Calculated properties

bare Mo(110), reaction Ru(PhEt)(Et-chd) → C16H21Ru* + H* (by C-H scission; Ru(PhEt)(Et-chd) = (1-ethyl-1,4-cyclohexadiene)(ethylbenzene)ruthenium), 1.12 nm² cell by rev-vdW-DF2//r²SCAN+rVV10 (remark: not checked against measurements) -> reaction energy from the separated reactants to the adsorbed products -4.44 eV